Simulation summary

Bis(ethylcyclopentadienyl)ruthenium adsorbed on a full inhibitor layer of ethanol (bound by EtOH + OH* → C2H5O* + H2O; 5.6 per nm²) on Cu2O(100) with 5.6 bridging OH/nm² (model of native copper oxide) (1.43 nm² cell) was studied in transition-state theory on optB88-vdW//r2SCAN+rVV10 (remark: not checked against measurements; with estimated vibrations), where its decadic logarithm of the molecular desorption rate constant in s⁻¹ at 150 °C equals 10.3, its decadic logarithm of the molecular desorption rate constant in s⁻¹ at 250 °C equals 11.8 and its decadic logarithm of the molecular desorption rate constant in s⁻¹ at 350 °C equals 12.9.
Within RPBE + defect scattering theory, Co on Al's site in CuAl in C2/m (the 4i Al site whose nearest neighbor is Cu at 2.43 Å, cell with β = 125°) (remark: not checked against measurements; the functionals differ widely) is found to have a Δρ0,avg/c in the dilute limit of 14.2 μΩ cm per at.%.